Computed values

formula; symmetry; method; result
HfSiO4; I41/amd; DFT (r2SCAN); "square root of the 1D mean-square displacement of O at 0 K 5.2 pm; square root of the 1D mean-square displacement of O at 300 K 7.0 pm; square root of the 1D mean-square displacement of Si at 0 K 3.7 pm; square root of the 1D mean-square displacement of Si at 300 K 5.2 pm; square root of the 1D mean-square displacement of Hf at 0 K 2.6 pm; square root of the 1D mean-square displacement of Hf at 300 K 4.9 pm"
BiY2O2; I4/mmm, tetragonal; DFT (r2SCAN); "percentage lattice strain Δa/a at 1% volume dilatation 0.27; percent expansion of the c axis for 1% volume expansion 0.46"